r2SCAN+rVV10 predicts that a (100) slab of ordered Hg₀.₄Zn₀.₆S (Imm2) (5.9 Å film) has an E_vac − E_VBM of 6.11 eV.
HSE06 gives the Al_Ga defect (site 1 of 4) in ordered GaP₀.₇₅As₀.₂₅ (Pm) (1 in 16) a calculated largest energy gap near the Fermi level of 1.169 eV and a calculated occupied-unoccupied gap of 1.169 eV. Experiment gives GaP0.75As0.25 (alloy, F-43m) a band gap of 2.12 eV (300 K, indirect, single-crystal epitaxial film, optical measurement).
r²SCAN predicts that the Bi_Ru defect in B2 ruthenium aluminide (Pm3̄m) (1 in 16) has a substitutional energy of 2.67 eV.
PET-OMat-S (machine-learned potential) gives the (001) surface of NbRh (Pmma) (4.8 Å film) a surface energy per unit area of 1.93 J m⁻².
HSE06 gives a (110) slab of CaCoH₆Li (F4̄3m) (7.1 Å film) a calculated smallest valence-to-conduction band gap at the same k-point of 4.401 eV.
r²SCAN predicts that the Ge_B defect in hexagonal magnesium boron nitride (25% Ge) has a unit-cell parameter a of 3.537 Å, a unit cell dimension c of 16.40 Å, an average bond length at the dopant site (2 nearest neighbors) of 1.778 Å and a per-atom volume change ΔV/V0 of 2.585 %.
PBEsol gives the P_S defect (3-fold site) in MgS₈Ti₄ (R3̄m) (1 in 32) a DOS near EF (about ±0.4 eV) of 0.410 states/eV per atom.
r²SCAN gives the Bi_Cd⁰ defect in AsBiCd₂O₆ (Cmc2₁) (40-atom cell, from the pure elements) a formation energy E_f of 1.91 eV.
r²SCAN predicts that the Ge_As defect in AsClCo₂O₄ (P2₁/m) (1 in 4) has a net μ_spin per cell of 25 μ_B and a maximum atom-resolved spin moment of 2.721 μ_B.
HSE06 gives a (010) slab of GePd₅PtSi₂ (Amm2) (22.3 Å film) a DOS near EF (about ±0.2 eV) of 0.155 states/eV per atom.
PET-MAD-S 1.6 (machine-learned potential) predicts that a (010) slab of CMo₂NTi₂ (Imm2) (8.4 Å film) has a surface energy per unit area of 2.27 J m⁻².
PBEsol gives a (112̄0) slab of C₂NTaZr₂ (P3m1) (8.1 Å film) a DOS near EF (about ±0.2 eV) of 0.362 states/eV per atom.
WC gives the Ga_Al defect in Al₂Sn₄Sr₃ (C2/m) (1 in 6) a DOS near EF (about ±0.4 eV) of 0.247 states/eV per atom.
PBEsol+DMFT predicts that B₂Fe₂N₃Y₃ (I4/mmm) has a largest local d moment surviving at long times in the paramagnet of 1.022 μ_B and a max. instantaneous d moment of 1.973 μ_B.
SG4 gives NV₂Zn (R3̄m) a DOS near EF (about ±0.2 eV) of 0.617 states/eV per atom and an average vF of 3.081 10⁵ m/s.
r²SCAN predicts that the V_N⁰ defect (site 3 of 4) in N₄TaW₃ (Pmm2) (32-atom cell, from the pure elements) has a formation energy E_f of 1.43 eV.
r2SCAN+SOC gives HfPd₆Ti₂Zr₃ (Cmmm) a DOS near EF (about ±0.4 eV) of 0.922 states/eV per atom and a mixing energy relative to ZrTiPd₂ and ZrHfPd₂ in the P4/mmm structure of 2.691 meV atom⁻¹.
PET-OMat-S (machine-learned potential) gives MoNb (Fd3̄m) a lowest optical-branch frequency at the BZ center (negative for an imaginary mode) of 197.3 1/cm.
MS-PBEl gives a neutral Rh vacancy (site 1 of 3) in MgY4Rh5 (P4/mmm) (40-atom cell) a DOS near EF (about ±0.4 eV) of 0.449 states/eV per atom.
optB86b-vdW predicts that S₄V₅ (I4/m) has a DOS near EF (about ±0.4 eV) of 0.653 states/eV per atom.
r²SCAN predicts that Hg2ZnTe3 (P3m1) has a unit-cell parameter a of 4.536 Å, a unit cell dimension c of 11.15 Å, a crystal density of 7.098 g/cm3, a ⟨dNN⟩ of 2.746 Å and a minimum distance between any two atoms of 2.645 Å.
MVS gives a (010) slab of Ni₃PtSi₄ (P2₁/m) (8.5 Å film) a work function Φ of 4.82 eV.
PBEsol predicts that a (112̄0) slab of Co₄CuPt₂ (R3̄m) (6.5 Å film) has a ⟨dNN⟩ of 2.402 Å, a slab thickness between the outermost nuclei of 5.330 Å and a minimum distance between any two atoms of 2.293 Å.
PBEsol predicts that NbAlC (P4/nmm) has a DOS near EF (about ±0.4 eV) of 0.411 states/eV per atom.
PET-OMat-S (machine-learned potential) gives a (112̄0) slab of AsCuMg (P3m1) (6.2 Å film) a surface energy per unit area of 0.59 J m⁻².
PBEsol predicts that the V_Zn⁰ defect (site 1 of 2) in BiPd₁₂Zn₃ (P4/mmm) (32-atom cell, from the pure elements) has a formation energy E_f of 2.63 eV.
mBEEF gives the (010) surface of MgCdZnTe3 (Cm) (8.9 Å film) an E_vac − E_VBM of 5.92 eV.
HSE06 predicts that silver tricyanomethanide (Ima2) has a calculated largest energy gap near the Fermi level of 4.671 eV and a calculated occupied-unoccupied gap of 4.671 eV.
r²SCAN gives a (101̄0) slab of CaCu₂Si (R3̄m) (5.9 Å film) a surface energy per unit area of 1.47 J m⁻².
LDA predicts that the V_S⁰ defect in C₂MnN₂S₂ (P1̄) (28-atom cell, from the pure elements) (remark: doubtful: it includes the strain energy of another functional's geometry) has a formation energy E_f of 1.85 eV.
SOGGA gives Co₂GeNi₄Pt₂Si₃ (I4mm) a calculated band gap Eg of 0.00 eV.
LC-ωPBE gives the Sb_Bi defect in AsAu₂BiCs₄ (Amm2) (1 in 4) a calculated largest energy gap near the Fermi level of 5.971 eV and a calculated occupied-unoccupied gap of 5.971 eV.